Calculated properties

DFT (PBEsol) run on Zr2Co2Al (P4/mbm), neutral Co-on-Al antisite (CoAl), 30 atoms/cell finished: DOS near E_F (about ±0.4 eV) = 0.991 states/eV per atom, spin polarization around the Fermi energy = -0.69 %, net spin magnetic moment per cell = 0.275 Bohr magnetons, largest local magnetic moment (spin contribution) = 0.240 Bohr magnetons
hybrid DFT (HSE06) run on HgAl2Po4 (I-4), substitutional Br impurity at the Po site (BrPo), 1 in every 20 substituted (remark: doubtful: it includes the strain energy of another functional's geometry) finished: energy of substitution = -0.30 eV
DFT (r2SCAN) run on vacancy-ordered double perovskite K2TiCl6 (111) surface (Fm-3m), 22.5 Å thick film finished: E_vac − E_CBM = 4.64 eV
DFT (r2SCAN) run on Ga5Al3Sb8 (Cm), substitutional Ge impurity at the Al site (GeAl) (site 2 of 3), 1 in every 6 substituted finished: a-axis lattice constant = 15.13 Å, b = 8.735 Å, c lattice constant = 7.536 Å, avg. dopant–NN distance (4 neighbors) = 2.709 Å, relative change in mean atomic volume = 0.809 %
PBEsol+U run on chalcopyrite CuGaS2 (I-42d) finished: calculated widest band gap in the vicinity of the Fermi level = 1.513 eV, calculated energy gap between occupied and unoccupied states = 1.513 eV [lab value: band gap 2.4 eV (chalcopyrite, 300 K)]
MACE-MPA-0 (machine-learned potential) run on Ba2Ir3O9 (I23) finished: heat of formation = -1.59 eV atom⁻¹
PET-OMat-S (machine-learned potential) run on SrAuZn (Pnma) finished: heat of formation = -0.61 eV atom⁻¹
DFT (r2SCAN) run on W8Ge2GaSi13 (Cm), intermediate defect pair finished: DOS near E_F (about ±0.4 eV) = 0.190 states/eV per atom